Computed values

1. hydroxylated monoclinic ZrO₂ (1̄11) facet with 4.5 μ-OH groups per nm², S atom (bonded to 2 H, and to Zr of the surface; donating an H bond to O) of intact adsorbed H2S, coverage 0.75 per nm²: PBEsol ΔSCF on r²SCAN+rVV10 geometries (remark: its lab check passed, but had no case like this; at best metastable, as a reacted form is lower) EB(S 2p3/2) (adsorbate-free surface E_vac = 0, calibrated to one experimental line) 168.61 eV
2. HfO2/SiO2 on Si0.75Ge0.25(001) strained to Si, added S atom (bonded to 2 Si at 2.11 Å with an angle of 101°; 0.6 Å into the amorphous SiO2 from the Si0.75Ge0.25/SiO2 interface at the channel's lower face) at a Si dangling bond (backed by two Ge and one Si) with added S (charge -1; 0.2 Å into the Si0.75Ge0.25 from the Si0.75Ge0.25/SiO2 interface at the channel's lower face) in a stack: HSE06 ΔSCF (remark: atoms' shifts narrowly missed their lab check; one small model of the interface; the alloy is an ordered stand-in) S 2p3/2 core-level energy below the Si₀.₇₅Ge₀.₂₅ valence band maximum, with one-point calibration to experiment 161.56 eV
3. Ru(0001), with a full layer of H in fcc hollows, S atom (in a molecule with no bond to the surface; bonded to H and C) of intact adsorbed HexSH, coverage 0.99 per nm²: PBEsol ΔSCF on r²SCAN+rVV10 geometries (remark: its lab check passed, but had no case like this) S 2p3/2 core-level binding energy relative to EF (calibrated against one experimental peak) 162.85 eV
4. α-cristobalite SiO₂(101) with OSiMe3 and OH coverages of 2.4 and 2.4 nm⁻², S atom (bonded to C and Si of the surface) of reacted atomic S (turned into CH3S (with CH3 from the slab, on Si)), coverage 0.61 per nm²: r²SCAN ΔSCF on r²SCAN+rVV10 geometries (remark: its lab check passed, but had no case like this; one of several forms of this termination; other products may be lower) EB(S 2p3/2) (adsorbate-free surface E_vac = 0, calibrated to one experimental line) 167.21 eV